| Formula | Space group | Case | Method | Result |
|---|---|---|---|---|
| BaAcH4 | P4/mmm | wavelength: 633, thickness: 10 | r2SCAN meta-GGA | polarization contrast in reflectance at 633 nm 3 points |
| OsB | P-6m2 | - | r2SCAN meta-GGA | polarization contrast in reflectance at 633 nm 3 points |
| Li2Hf3N4 | R-3m | - | r2SCAN meta-GGA | polarization contrast in reflectance at 633 nm 18 points; color coordinate difference a* − b* -14 |
| SrPtSb | P-6m2 | - | r2SCAN meta-GGA | polarization contrast in reflectance at 633 nm 41 points; average interband ε_2 from 800 to 2500 nm 8.9; average C_abs/V of a small sphere in water (λ = 700–1350 nm) 5.5 μm² per μm³; average C_abs/V of a small sphere in water (λ = 400–700 nm) 23.0 μm² per μm³ |
| anti-ThCr2Si2-type La2BiO2 | - | wavelength: 633, thickness: 10 | DFT (PBEsol) | polarization contrast in reflectance at 633 nm 28 points; color coordinate difference a* − b* 15 |
| Li4CuZnSi2 | P-4m2 | - | r2SCAN meta-GGA | polarization contrast in reflectance at 633 nm 0 points; average interband ε_2 from 800 to 2500 nm 9.7; average C_abs/V of a small sphere in water (λ = 700–1350 nm) 22.5 μm² per μm³; average C_abs/V of a small sphere in water (λ = 400–700 nm) 4.5 μm² per μm³ |
| In4S5 | C2/m | - | r²SCAN+rVV10 | polarization contrast in reflectance at 633 nm 13 points; color coordinate difference a* − b* 25 |
| CaScO2 | Fd-3m | - | r2SCAN meta-GGA | polarization contrast in reflectance at 633 nm 0 points; average interband ε_2 from 800 to 2500 nm 7.5; average C_abs/V of a small sphere in water (λ = 700–1350 nm) 6.5 μm² per μm³; average C_abs/V of a small sphere in water (λ = 400–700 nm) 65.8 μm² per μm³ |
| Tl2NbS2 | P6_3/mmc | - | r2SCAN meta-GGA | polarization contrast in reflectance at 633 nm 42 points |
| CaAuSn | F-43m | - | r2SCAN meta-GGA | polarization contrast in reflectance at 633 nm 0 points; average interband ε_2 from 800 to 2500 nm 10.1; average C_abs/V of a small sphere in water (λ = 700–1350 nm) 12.7 μm² per μm³; average C_abs/V of a small sphere in water (λ = 400–700 nm) 15.1 μm² per μm³ |
| Mg3Ga9O16 | P-4m2 | - | r2SCAN meta-GGA | polarization contrast in reflectance at 633 nm 1 points; average interband ε_2 from 800 to 2500 nm 3.2; average C_abs/V of a small sphere in water (λ = 700–1350 nm) 15.8 μm² per μm³; average C_abs/V of a small sphere in water (λ = 400–700 nm) 2.6 μm² per μm³ |
| Hg9Al2Ge4F24 | P-1 | wavelength: 633, thickness: 10 | r²SCAN+D4 | polarization contrast in reflectance at 633 nm 26 points |